formula & case & method & remark & Franck–Condon shift d$_{FC}$ in charge state -1, from the geometry of charge state -2 [eV] & Huang–Rhys factor in charge state -1, starting from the geometry of charge state -2 & effective phonon energy ħΩ in charge state -1, along the -1/-2 configuration coordinate [meV] & Franck–Condon shift d$_{FC}$ in charge state -2, from the geometry of charge state -1 [eV] & Huang–Rhys factor in charge state -2, starting from the geometry of charge state -1 & effective phonon energy ħΩ in charge state -2, along the -1/-2 configuration coordinate [meV] \\
\hline
baddeleyite-type HfO$_{2}$ & substitutional tin impurity at the hafnium site, spin state with total moment 1 μB for defect charge -1 and 0 μB for defect charge -2 & r2SCAN & one charge is never the lowest (negative U); such values missed their lab check & 1.10 & 23 & 42 & 0.99 & 21 & 40 \\
β-Si$_{3}$N$_{4}$ & nitrogen on the silicon site, spin state with total moment 0 μB for defect charge -1 and 1 μB for defect charge -2 & HSE06 & such values missed their lab check & 1.12 & 14 & 74 & 1.05 & 13 & 74 \\